Simulation summary

Ge at the Σ3 (112)[1$\bar{1}$0] symmetric tilt grain boundary of bcc Mo, ground-state solute position, one solute per 0.73 nm² of boundary; r2SCAN; smallest Ge-Mo spacing around the Ge solute: 2.69 Å; Bader charge of the Ge solute: -0.60 e; atomic volume of the Ge solute (Voronoi): 15.9 Å^3
GaF3(01-12) at its fivefold site, reaction Ga* + 3 F* + 3 Sn(acac)2(g) → Ga vacancy + Ga(acac)3(g) + 3 SnF(acac)(g) at a top Ga atom (originally bonded to 5 F), 2.01 nm² cell; RPBE//r2SCAN+rVV10 (remark: r2SCAN+rVV10 missed its lab check on which materials etch); net reaction energy per atom removed: 0.42 eV
Ga$_2$O$_3$ (amorphous), Ga atom (neighbours O at 1.82, 1.88 and 1.88 Å; nearest metal Ga at 3.15 Å; 1.83 Å from the defect) with the most spin in its sphere at an O vacancy (charge +1; the missing O was bonded to 3 Ga; nearest metals Ga at 1.8 Å, Ga at 1.9 Å, Ga at 2.2 Å, Ga at 3.4 Å and Ga at 3.5 Å); HSE06 on r2SCAN geometries (remark: not checked against measurements; a learned potential made the glass; this method's Ga and In couplings were 30 to 70% too small in two measured radicals; the isotropic part lacks core polarization; this form is never the stable one in HSE06); ⁶⁹Ga Fermi-contact hyperfine constant: 2525 MHz; smallest-magnitude principal component of the ⁶⁹Ga HFC tensor: 2447 MHz; gallium-69 principal hyperfine parameter A of intermediate magnitude: 2448 MHz; gallium-69 principal hyperfine parameter A of largest magnitude: 2681 MHz
amorphous Si3N4 with 4.3 NH2 and 4.3 NH per nm², carrying the product of N-H* + RuCp2 → N-Ru(C5H5)* + CpH, H2 adsorbed, simulation cell cross-section 1.16 nm²; r2SCAN+rVV10 (remark: one patch of a glass that a learned potential made; the reference surface relaxed to a lower form; the slab has a lower form); nearest-neighbour distance from the molecule's H to surface Ru: 2.99 Å; Q$_{Bader}$(adsorbate): -0.02 e
MgCl$_2$(10$\bar{1}$4) facet, reaction Mg(PEt3)* + 2 Cl* → Mg vacancy + MgCl2(PEt3)(g) at a top Mg atom (originally bonded to 5 Cl), 1.56 nm^2 surface supercell; HSE06-D3(BJ)//r2SCAN+rVV10 (remark: not checked against measurements); desorption energy of the volatile etch product: 3.55 eV
amorphous SiO$_2$ film surface with an areal OH density of 4.1/nm², HfI4 adsorbed on a full inhibitor layer of (dimethylamino)trimethylsilane (bound by SiMe3(NMe2) + H* → SiC3H9* + C2H7N; 2.8 per nm²), less one molecule per cell,, simulation cell cross-section 1.45 nm²; transition-state theory on ωB97M-V//r2SCAN+rVV10 (remark: not checked against measurements; one patch of a glass that a learned potential made; the slab has a lower form; with estimated vibrations); E$_a$(molecular desorption, 250 °C) in the Arrhenius rate law: 1.01 eV; lg(k$_{des}$/s⁻¹), molecular desorption, T = 150 °C: 6.1; lg(k$_{des}$/s⁻¹), molecular desorption, T = 250 °C: 8.5; lg(k$_{des}$/s⁻¹), molecular desorption, T = 350 °C: 10.0
wurtzite GaN doped with 8.33% Sc on the cation sites, (0001) film, +3% biaxial strain, one Ga$_{44}$Sc$_4$N$_{48}$ SQS, single-domain; PBEsol (remark: not checked against measurements); piezoelectric coefficient e$_{33}$: 1.48 C m⁻²; piezoelectric coefficient e$_{31}$: -0.20 C m⁻²; piezoelectric coefficient e$_{15}$: -0.13 C m⁻²; effective thin-film piezoelectric coefficient e$_{31}$,f: -0.68 C m⁻²
perovskite SrTiO$_3$ with 2 Nb substituting for Ti and 1 Sr vacancy per 4 formula units, space group C2, fully optimized lattice, most stable atomic arrangement found; LDA (remark: not checked against measurements); calculated band gap E$_g$: 2.01 eV
the gas-phase dissociation TiCl2(OEt) → TiCl(OEt) + Cl; CCSD(T)//ωB97X-D3(BJ) (remark: not checked against measurements); bond dissociation energy at 0 K: 4.82 eV
reaction Rh(CH2CHCH2)3(g) + 3/2 CH3OH(g) → Rh(s) + 3/2 HCHO(g) + 9/2 C2H2(g) + 9/2 H2(g); ωB97M-V with measured sublimation enthalpies (remark: this method missed its lab check); enthalpy of reaction at 298 K: 9.56 eV
(Sc, F) co-substituted perovskite SrTiO$_3$ (1 Sc on Ti sites and 1 F on O sites per 8 formula units), lowest-energy config. found, stress = 0, SG Cm, pseudocubic a ≤ b ≤ c; PBEsol (remark: not checked against measurements); length of lattice vector a: 3.910 Å; unit cell parameter b: 3.910 Å; lattice parameter c: 3.924 Å; V$_{cell}$/Z: 59.98 Å^3; mean metal–anion–metal bridging angle between octahedra: 168.2 deg; maximum deviation of the cell angles from 90°: 0.2 deg
isolated neutral Ne–Kr atom pair, classical trajectories on the repulsive branch of the lowest potential curve found, at the stated c.m. energy; scalar-relativistic PBE0 (remark: the same calculation in r2SCAN missed its lab check on noble gases' repulsion below 80 eV); transport cross section at 100 eV: 3.05 Å²; transport cross section at 300 eV: 1.74 Å²; transport cross section at 1000 eV: 0.851 Å²; transport cross section at 3000 eV: 0.382 Å²
wurtzite AlN co-doped with Mg (16.7% of cation sites) and Ta (8.33% of cation sites), (0001) epitaxial film, -1% biaxial strain, alloy modeled by one Al$_{36}$Mg$_8$Ta$_4$N$_{48}$ SQS; LDA (remark: the same calculation in r2SCAN+rVV10 missed its lab check); k_t²: 9.7 %
gas-phase dissociation GeH2(NMe3)⁺ → GeH(NMe3)⁺ + H; ωB97M-V//ωB97X-D3(BJ) (remark: not checked against measurements); dissociation energy at 0 K: 1.97 eV
gaseous Mn(CO)5, name: pentacarbonylmanganese; r2SCAN-D4//ωB97X-D3(BJ) (remark: not checked against measurements; the double hybrid and the other functionals disagree); VEA: 2.14 eV; adiabatic electron affinity (AEA): 2.76 eV; anion vertical detachment energy: 3.29 eV
Ruddlesden–Popper (RP) compound Sr$_2$TiO$_4$, (001) film at -3% biaxial strain, space group Cmce, the ideal Ruddlesden-Popper cell's axes a ≤ b; r2SCAN+rVV10 (remark: not checked against measurements); length of lattice vector a: 3.760 Å; unit cell parameter b: 3.760 Å; lattice parameter c: 12.872 Å; V$_{cell}$/Z: 90.97 Å^3; mean metal–anion–metal bridging angle between octahedra: 169.5 deg